Simulation summary

- W4Tc in I4/m: r²SCAN formation energy 0.03 eV per atom
- 1T-Sc2CCl2 in P-3m1: r2SCAN+rVV10 formation energy -1.88 eV per atom
- BaPt2P4 in I4/mmm: r²SCAN formation energy -0.79 eV per atom
- Ta2WRu in P4/mmm: r²SCAN formation energy -0.33 eV per atom